Z-phase CrNNb; DFT-PBEsol; shear modulus: 175 GPa; Young's modulus: 441 GPa
BaMgN3Ta (space group C2/c), spin-restricted; DFT-r2SCAN; ρ: 7.27 g/cm3; atomisation energy per atom: 5.67 eV/atom
Ge3Ru8SiTi3V (space group Pm-3m); DFT-r2SCAN; ρ: 9.58 g/cm3; decomposition energy (negative if stable): 7 meV/atom; atomisation energy per atom: 6.06 eV/atom; D(EF): 0.15 per eV per atom
(10-2) NiPd3Si4 surface (space group P2_1/m), spin-restricted; DFT-r2SCAN; vacuum work function: 4.8 eV
AgF6NaSi (space group P321); DFT-r2SCAN; formation energy per atom: -2.9 eV/atom
(111) H2ILi6Sb surface (space group Fm-3m); r2SCAN+rVV10; surface energy: 0.5 J m-2
BHf3N5 (space group P3); DFT-r2SCAN; atomic volume: 13 Å³ per atom
tin ditelluride (space group P-3m1); r2SCAN+rVV10; magnetic moment: 0.0 Bohr magnetons per atom
FNbO (space group P-1); DFT-r2SCAN; calculated Eg: 0.3 eV
Br2Ca3Co2O5 (space group Imm2); r2SCAN+U+rVV10; ρ: 4.32 g/cm3
CuSnV2 (space group C2/m); DFT-r2SCAN; atomic volume: 15 Å³ per atom
magnesium tantalate (space group C2/m), spin-restricted; DFT-r2SCAN; ρ: 6.40 g/cm3; atomisation energy per atom: 6.70 eV/atom